- amorphous SiO2 with 4.1 OH per nm², reaction Mo(cht)(CO)3 → Mo(cht)(CO)2* + CO (Mo(cht)(CO)3 = tricarbonyl(cycloheptatriene)molybdenum) at a full inhibitor layer of butylphosphonic acid (bound by BuPO3H2 + OH* → PC4H10O3* + H2O; 3.4 per nm²), 1.45 nm² cell, gas at 10 Pa: transition-state theory on r²SCAN+rVV10 (remark: not checked against measurements; from a constrained structure, not a true saddle; one patch of a glass that a learned potential made; the final products' energy is unknown; the slab has a lower form; with estimated vibrations) log10 of the site-normalized net reaction rate in s⁻¹ at 150 °C, with competing channels neglected -39.0, log10 of the site-normalized net reaction rate in s⁻¹ at 250 °C, with competing channels neglected -31.8, log10 of the site-normalized net reaction rate in s⁻¹ at 350 °C, with competing channels neglected -26.8
- N occupying the oxygen site in underdense a-InGaZnO4 (ρ = 5.24 g cm⁻³), at an O site originally bonded to Ga at 1.81 Å, Ga at 1.86 Å, Zn at 2.00 Å: HSE06 hybrid DFT (remark: a learned potential made the glass; not checked against measurements, and a related check on crystals missed; a single hole may be bound too weakly; one site in one model; includes a lasting rearrangement of the glass) effective Hubbard correlation energy U of the defect 1.38 eV
- gas-phase dissociation SeMe(iPr)⁻ (in loosely held pieces) → SeMe⁻ + iPr: ωB97M-V//ωB97X-D3(BJ) (remark: not checked against measurements; the ion is at best metastable) energy change on dissociation at 0 K 0.24 eV
- Si dangling bond (backed by two Ge and one Si) with added CH3 near the interface of HfO2/SiO2 on Si0.75Ge0.25(001) strained to Si, 0.6 Å into the Si0.75Ge0.25 from interface 4, the lower (001) face of Si0.75Ge0.25 against SiO2: r2SCAN meta-GGA (remark: one site in one model; this method missed its lab check) C-H bond distance, charge state 0 1.080 Å, harmonic C–H stretching wavenumber in charge state 0 3208 cm^-1, anharmonic C–H stretching frequency, charge state 0 3095 cm^-1, harmonic C-D stretching-mode wavenumber in the 0 charge state 2355 cm^-1, anharmonically corrected C-D stretch wavenumber for charge state 0 2294 cm^-1
- aqueous conversion of [RuF3(OH)3]²⁻ (octahedral, triplet) to [RuF3(OH)3]²⁻ (octahedral, singlet): LC-ωPBE-D3(BJ)/SMD//B3LYP-D4 with no outer waters (remark: not checked against measurements) standard free energy change ΔG° at 25 °C 78.6 kJ mol⁻¹
- N2 adsorbed on Mo(111): r²SCAN+rVV10//rev-vdW-DF2 (remark: the same calculation in rev-vdW-DF2 missed its lab check on binding energies) harmonic free energy of adsorption at 10 Pa and 200 °C -0.38 eV, harmonic free energy of adsorption at 10 Pa and 300 °C -0.14 eV, harmonic free energy of adsorption at 10 Pa and 400 °C 0.11 eV
- gas-phase reaction Ir(C5Me5)(C2H4)2 → Ir(C5Me5)(C2H4) + C2H4: a collision-limit estimate on CCSD(T)//PBE0-D3(BJ) (remark: not checked against measurements) log10 k_∞ (s⁻¹), upper bound, 200 °C -2.8, log10 k_∞ (s⁻¹), upper bound, 300 °C 1.0, log10 k_∞ (s⁻¹), upper bound, 400 °C 3.6
- the gas-phase reaction ZrBr4 + H2O → ZrBr3(OH) + HBr: CCSD(T)//PBE0-D3(BJ) (remark: not checked against measurements; the barrier from the reactants' complex may be much higher) ΔH^‡ at 298 K for one step, referenced to isolated reactants 23.6 kJ mol⁻¹
- HfO2 (hafnium oxide) (Pca2_1, No. 29), F_O–F_O center, in its lowest form at each charge: r2SCAN meta-GGA (remark: not checked against measurements) lowest principal elastic dipole moment at charge 0 (positive sign: defect expands the lattice) -0.9 eV, median of the three elastic dipole tensor eigenvalues for the defect with charge 0 (positive when the crystal tends to expand) 2.7 eV, highest principal component of the elastic dipole tensor, P_max (charge state 0, positive for expansion of the host) 6.9 eV
- InN (P63mc), I2 stacking fault on (0001), under 2% tensile biaxial strain in the plane: r2SCAN meta-GGA (remark: not checked against measurements) planar fault energy 111 mJ/m²
- Ni31Si12 (nickel silicide) (P321, No. 150): r²SCAN+rVV10//rev-vdW-DF2 formation energy per atom -0.47 eV/atom; vs lab value: formation enthalpy -1850 kJ/mol, or -0.4459 eV/atom
- antipolar Pbca polymorph of HfO2 co-substituted with lanthanum (12.5% of metal sites) and germanium (6.25% of metal sites) and compensated by oxygen vacancies (3.12% of oxygen sites), stress-free, one quasi-random Hf26La4Ge2O62 cell: r²SCAN+rVV10 La effective coordination number 7.1, average bond length of La 2.431 Å, Hf effective coordination number 6.5, average bond length of Hf 2.124 Å, Ge effective coordination number 4.4, average bond length of Ge 1.846 Å